Calculations on the neutral molybdenum vacancy in Al3Mo2V2 [R-3m] (calculated in a cell of 28 atoms) with DFT-HSE06 yield a density of states within about 0.4 eV of the Fermi level of 0.412 states/eV per atom.
Calculations on Ir2Ru3Sc6 [Immm] with DFT-HSE06 yield a computed band gap of 0.00 eV.
Calculations on cobalt at the zinc position in ilmenite zinc tin trioxide (1 of 8 replaced) with DFT-r2SCAN yield a net spin moment of the cell of 3 μB and a largest spin moment on one atom of 2.633 μB.
With vdW-DF2, we obtain for NiPtFe2 (100) [I-4m2] (5.5 Å slab) a work function of 4.46 eV.
Calculations on a sheet of TaW2S4Se2 [Cm] (2 layers) with HISS yield a density of states within about 0.2 eV of the Fermi level of 0.245 states/eV per atom.
Calculations on tetragonal sodium tetrathioantimonate [P-421c] with r²SCAN+D3(BJ)-ATM yield an energy of formation of -1.01 eV per atom.
Calculations on a (110) film of FeCo5Al4 (about 8 Å thick) with vdW-DF2 yield a work function of 5.06 eV.
Calculations on aluminum at the nickel position in ZnNi3Si2 [P6/mmm] (1 of 18 replaced) with DFT-PBEsol yield a substitution energy of 0.81 eV.
Calculations on Zn2Rh5Ti (100) [I4/mmm] (3.9 Å slab) with DFT-r2SCAN yield a work function of 4.79 eV.
Calculations on the neutral thallium vacancy in GaTl2LiF6 [P-3m1] (calculated in a cell of 30 atoms) with DFT-r2SCAN yield a net spin moment of the cell of 1 μB and a largest spin moment on one atom of 0.323 μB.
With SCAN+rVV10, we obtain for indium at the gold position (8-fold site) in Au6Mg [P4/mmm] (1 of 24 replaced) (remark: doubtful: it includes the strain energy of another functional's geometry) a substitution energy of -0.86 eV.
Calculations on tantalum at the cobalt position in D019 Co3Mo (1 of 18 replaced) with DFT-PBEsol yield a lattice constant a of 5.081 Å, a lattice constant c of 4.092 Å, a mean distance from the doped site to its 12 nearest neighbours of 2.588 Å and a change in volume per atom of 3.223 %.